{"formula": "Ba3Rh2O9", "sg": "R-3c", "xc": "r2SCAN", "mean phonon frequency (Ba) [cm-1]": 93, "mean phonon frequency (Rh) [cm-1]": 266, "mean phonon frequency (O) [cm-1]": 390}
{"formula": "K2SiO2(NH2)2", "sg": "P21/c, #14", "xc": "r2SCAN", "mean phonon frequency (K) [cm-1]": 127, "mean phonon frequency (Si) [cm-1]": 549, "mean phonon frequency (O) [cm-1]": 408, "mean phonon frequency (N) [cm-1]": 554, "mean phonon frequency (H) [cm-1]": 1693}
{"formula": "AgScTe2O8", "sg": "Cmmm", "xc": "r2SCAN", "mean phonon frequency [cm-1]": 347, "Debye temperature of the mean phonon frequency [K]": 666, "widest phonon gap [cm-1]": 35, "zero point energy [meV/atom]": 64.6, "isochoric specific heat at 298 K [J/(g K)]": 0.432}
{"formula": "Cu2MgSnSe4 (copper magnesium tin selenide)", "sg": "I-4, #82", "xc": "r2SCAN", "mean phonon frequency [cm-1]": 150, "Debye temperature of the mean phonon frequency [K]": 288, "widest phonon gap [cm-1]": 41, "zero point energy [meV/atom]": 27.9, "isochoric specific heat at 298 K [J/(g K)]": 0.323}
{"formula": "Mg6TiO8", "sg": "Fm-3m", "xc": "r2SCAN", "mean phonon frequency (Mg) [cm-1]": 332, "mean phonon frequency (Ti) [cm-1]": 337, "mean phonon frequency (O) [cm-1]": 453}
{"formula": "Cr2F7", "sg": "Imma, #74", "xc": "r2SCAN+U", "mean phonon frequency (Cr) [cm-1]": 351, "mean phonon frequency (F) [cm-1]": 329}
{"formula": "Cs4SiTe4", "sg": "P-43n, #218", "xc": "r2SCAN+rVV10", "mean phonon frequency (Cs) [cm-1]": 52, "mean phonon frequency (Si) [cm-1]": 315, "mean phonon frequency (Te) [cm-1]": 80}
{"formula": "NiMnTi2O6", "sg": "R3", "xc": "r2SCAN+U", "mean phonon frequency (Ni) [cm-1]": 209, "mean phonon frequency (Mn) [cm-1]": 197, "mean phonon frequency (Ti) [cm-1]": 323, "mean phonon frequency (O) [cm-1]": 440}
{"formula": "chalcopyrite CuAlSe2", "sg": "I-42d", "xc": "r2SCAN", "mean phonon frequency (Cu) [cm-1]": 116, "mean phonon frequency (Al) [cm-1]": 309, "mean phonon frequency (Se) [cm-1]": 162}
{"formula": "La8O8Te3Se", "sg": "P4/mmm, #123", "xc": "r2SCAN", "mean phonon frequency (La) [cm-1]": 133, "mean phonon frequency (O) [cm-1]": 368, "mean phonon frequency (Te) [cm-1]": 83, "mean phonon frequency (Se) [cm-1]": 88}
{"formula": "CsCdP3O9", "sg": "Pnma", "xc": "r2SCAN", "mean phonon frequency (Cs) [cm-1]": 62, "mean phonon frequency (Cd) [cm-1]": 128, "mean phonon frequency (P) [cm-1]": 632, "mean phonon frequency (O) [cm-1]": 512}
{"formula": "K2MnU3O11", "sg": "R-3c, #167", "xc": "r2SCAN+U", "mean phonon frequency (K) [cm-1]": 132, "mean phonon frequency (Mn) [cm-1]": 166, "mean phonon frequency (U) [cm-1]": 157, "mean phonon frequency (O) [cm-1]": 376}
{"formula": "MgFeGaO4", "sg": "Imma, #74", "xc": "r2SCAN+U", "mean phonon frequency (Mg) [cm-1]": 347, "mean phonon frequency (Fe) [cm-1]": 257, "mean phonon frequency (Ga) [cm-1]": 230, "mean phonon frequency (O) [cm-1]": 457}
{"formula": "Y2Ag2SeS3", "sg": "Cm", "xc": "r2SCAN", "mean phonon frequency (Ag) [cm-1]": 73, "mean phonon frequency (Y) [cm-1]": 134, "mean phonon frequency (Se) [cm-1]": 143, "mean phonon frequency (S) [cm-1]": 224}
{"formula": "C15b MgCu4Sn", "xc": "r2SCAN", "mean phonon frequency (Mg) [cm-1]": 212, "mean phonon frequency (Cu) [cm-1]": 156, "mean phonon frequency (Sn) [cm-1]": 107}
{"formula": "Sr4MnTiO8", "sg": "Cmmm", "xc": "r2SCAN+U", "mean phonon frequency (Sr) [cm-1]": 146, "mean phonon frequency (Mn) [cm-1]": 343, "mean phonon frequency (Ti) [cm-1]": 320, "mean phonon frequency (O) [cm-1]": 392}